{"formula": "monoclinic HfO2", "sg": "P21/c", "case": "Si on Hf's site next to Zr on Hf's site, charge -1, spin 1/2, about C1 symmetry, nucleus: O with 3 Hf at 2.07 to 2.13 Å, 2.75 Å from the atom with the most spin", "xc": "DD-PBE0 on HSE06 geometries", "¹⁷O A_iso [MHz]": -46.3, "A_dip(¹⁷O) (A∥ = A_iso + 2A_dip) [MHz]": -4.87, "nuclear quadrupole coupling constant of ¹⁷O [MHz]": 0.88, "spin density integrated over the atom's Voronoi cell [electrons]": 0.053}
{"formula": "sapphire (aluminum oxide)", "case": "Al-site Os, charge +1, spin 1, about C1 symmetry, nucleus: O with 3 Al at 1.85 to 2.00 Å and 1 Os at 1.98 Å, 1.98 Å from the atom with the most spin", "xc": "HSE", "remark": "not fully relaxed", "¹⁷O A_iso [MHz]": -2.42, "A_dip(¹⁷O) (A∥ = A_iso + 2A_dip) [MHz]": -5.71, "nuclear quadrupole coupling constant of ¹⁷O [MHz]": -3.72, "η_EFG": 0.33, "spin density integrated over the atom's Voronoi cell [electrons]": 0.072, "s contribution to the site's PAW-sphere spin magnetisation [electrons]": 0.001}